First-principles data

formula; space group; system; functional; remark; result; measured
ordered ZnSe0.5Te0.5; R-3m; -; GGA-PBE; -; formation energy -0.3 eV/atom; -
zinc metasilicate ilmenite; -; -; GGA-PBE; -; computed electronic band gap 3.6 eV; -
TaNbO5 (tantalum niobium oxide); Pm; +1.5% uniaxial deformation along [001]; GGA-PBE; doubtful; hole effective mass m_h* harmonically averaged over directions 2.119 m_e; -
Si5C3; Cm; -1.6% (001) biaxial strain; GGA-PBE; -; density of states within about 0.2 eV of the Fermi energy 0.115 states/eV per atom; -
Na3HF2; C2/m; uniaxially strained by +1.6% along [100], zero transverse strain; GGA-PBE; doubtful; hole effective mass m_h* harmonically averaged over directions 3.208 m_e; -
rock-salt hafnium mononitride; Fm-3m; -; GGA-PBEsol; -; "ρ 14.12 g/cm3; lattice parameter a 4.490 Å; average Hf-site bond length (6 nearest neighbors) 2.245 Å"; density = 13.84 g/cm³ (cubic, theoretical), a = 4.525 Å (rock-salt)
aluminium selenide; P-3m1; +0.8% uniaxial deformation along [1-100]; PBE+D3(BJ); -; computed E_g^dir 1.086 eV; unstrained Al2Se3 (defect wurtzite, P63mc): band gap = 3.1 eV (300 K)
rock-salt germanium monoselenide; Fm-3m; -; revTPSS; doubtful: it includes the strain energy of another functional's geometry; formation energy -0.2 eV/atom; GeSe (Pnma): formation enthalpy = -50.3 kJ/mol (298.15 K, fluorine combustion calorimetry)